| formula | symmetry | case | theory | result |
|---|---|---|---|---|
| CsRbCaCl4 | I4mm | (100) surface, 13.3 Å film | r2SCAN meta-GGA | mean distance to the nearest neighbour 2.879 Å; distance between the film's outermost nuclei 11.17 Å; shortest distance between two atoms 2.655 Å |
| awaruite (Ni3Fe) | - | (311) slab, 5.3 Å film | GGA-PBEsol | mean distance to the nearest neighbour 2.385 Å; distance between the film's outermost nuclei 4.030 Å; shortest distance between two atoms 2.368 Å |
| ZrTa2NbN4 | P-6m2 | (11-20) slab, 7.5 Å film | r2SCAN meta-GGA | mean distance to the nearest neighbour 2.105 Å; distance between the film's outermost nuclei 6.176 Å; shortest distance between two atoms 1.980 Å |
| V3C2 | R-3c | (0001) slab, 4.6 Å film | r2SCAN meta-GGA | mean distance to the nearest neighbour 1.918 Å; distance between the film's outermost nuclei 4.048 Å; shortest distance between two atoms 1.899 Å |
| W3RuIr2 | P4/mmm | (101) slab, 5.4 Å film | r2SCAN meta-GGA | mean distance to the nearest neighbour 2.532 Å; distance between the film's outermost nuclei 4.826 Å; shortest distance between two atoms 2.398 Å |
| Sc5CoGa4 | P4/mmm | (110) slab, 9.1 Å film | r2SCAN meta-GGA | mean distance to the nearest neighbour 2.805 Å; distance between the film's outermost nuclei 7.185 Å; shortest distance between two atoms 2.564 Å |
| Pd8AuSn2 | C2/m | (001) slab, 12.1 Å film | r2SCAN meta-GGA | mean distance to the nearest neighbour 2.703 Å; distance between the film's outermost nuclei 11.26 Å; shortest distance between two atoms 2.668 Å |
| GaSF | R3m | two-dimensional structure, 3 layers | r2SCAN+D3(BJ) | mean distance to the nearest neighbour 1.920 Å; height between the outermost atoms 13.30 Å; mean spacing of the layers 5.302 Å |